Relaxed structures from a DFT study of the gas-phase protolysis Pt(acac)2 + (CH3)2NNH2 → Pt(CH3N(CH3)NH)(acac) + Hacac; Hacac: acetylacetone (enol), acac: acetylacetonate

They can include metastable forms and fragments. Learned potentials proposed many of the starting structures.

A free molecule (7 C, 14 H, 2 N, 2 O and 1 Pt atoms, singlet), relaxed in ωB97X-D3(BJ):
26
pbc="F F F"
Pt -0.752 -0.375 0.098
C 2.852 2.058 -0.143
H 3.91 1.829 -0.328
H 2.751 2.549 0.837
H 2.493 2.768 -0.904
C 1.98 0.823 -0.167
O 0.747 1.042 0.042
C 2.567 -0.431 -0.412
H 3.644 -0.459 -0.575
C 1.873 -1.65 -0.464
C 2.633 -2.926 -0.743
H 3.709 -2.753 -0.877
H 2.222 -3.397 -1.65
H 2.474 -3.627 0.09
O 0.623 -1.815 -0.297
C -3.29 1.09 -0.572
H -2.979 2.142 -0.507
H -3.011 0.698 -1.557
H -4.382 1.019 -0.426
N -2.59 0.324 0.465
C -2.907 0.79 1.821
H -2.41 0.126 2.536
H -2.533 1.816 1.942
H -3.997 0.763 1.983
N -2.609 -1.094 0.36
H -3.015 -1.311 -0.551

The reactants' complex (12 C, 22 H, 2 N, 4 O and 1 Pt atoms, singlet), relaxed in ωB97X-D3(BJ):
41
pbc="F F F"
Pt 1.186 0.644 -0.447
C 4.581 1.322 2.027
H 5.118 0.688 2.744
H 5.276 1.658 1.242
H 4.207 2.222 2.539
C 3.422 0.605 1.381
O 2.764 1.321 0.559
C 3.162 -0.736 1.716
H 3.823 -1.198 2.449
C 2.134 -1.538 1.197
C 1.975 -2.959 1.678
H 1.946 -3.635 0.81
H 2.782 -3.264 2.357
H 1.01 -3.051 2.201
O 1.268 -1.187 0.329
C 0.256 4.275 -2.455
H 0.284 4.927 -1.568
H -0.576 4.574 -3.106
H 1.207 4.411 -2.992
C 0.147 2.839 -2.008
O 1.078 2.474 -1.216
C -0.916 2.046 -2.473
H -1.636 2.526 -3.135
C -1.133 0.689 -2.181
C -2.327 -0.031 -2.745
H -2.929 -0.398 -1.898
H -1.985 -0.913 -3.308
H -2.932 0.613 -3.396
O -0.39 -0.041 -1.441
C -4.024 -2.048 0.841
H -4.763 -1.294 1.155
H -3.862 -2.749 1.69
H -4.427 -2.619 -0.006
N -2.799 -1.387 0.431
C -2.225 -0.588 1.504
H -1.953 -1.211 2.386
H -1.317 -0.083 1.142
H -2.947 0.177 1.83
N -1.889 -2.368 -0.049
H -1.45 -2.843 0.745
H -1.146 -1.871 -0.531
